Ca2AcUS6 in #146 | r²SCAN+rVV10 shifted to the HSE06 gap | direct absorption edge (α = 1 μm⁻¹): 3.29 eV | calculated energy difference ΔE (absorption onset minus band gap): 0.53 eV | direct absorption edge (α = 10 μm⁻¹): 3.42 eV | 589 nm absorption coefficient due to k-conserving transitions: 0.00 per μm | η_max of an ideal 0.5 μm thick solar cell (direct transitions only): 2.7 %
Cs2RbMn3Cl9 in R-3m | r²SCAN+U+rVV10 shifted to the HSE06 gap | direct absorption edge (α = 1 μm⁻¹): 5.38 eV | calculated energy difference ΔE (absorption onset minus band gap): 0.00 eV | direct absorption edge (α = 10 μm⁻¹): 5.75 eV | 589 nm absorption coefficient due to k-conserving transitions: 0.00 per μm | η_max of an ideal 0.5 μm thick solar cell (direct transitions only): 0.0 %
Li2MnWO6 in #146 | r²SCAN+U shifted to the HSE06 gap | direct absorption edge (α = 1 μm⁻¹): 2.81 eV | calculated energy difference ΔE (absorption onset minus band gap): 0.10 eV | direct absorption edge (α = 10 μm⁻¹): 3.14 eV | 589 nm absorption coefficient due to k-conserving transitions: 0.00 per μm | η_max of an ideal 0.5 μm thick solar cell (direct transitions only): 6.5 %
BaNb2Xe5F22 in #69 | r²SCAN shifted to the HSE06 gap | direct absorption edge (α = 1 μm⁻¹): 5.57 eV | calculated energy difference ΔE (absorption onset minus band gap): 0.86 eV | direct absorption edge (α = 10 μm⁻¹): 6.57 eV | 589 nm absorption coefficient due to k-conserving transitions: 0.00 per μm | η_max of an ideal 0.5 μm thick solar cell (direct transitions only): 0.0 %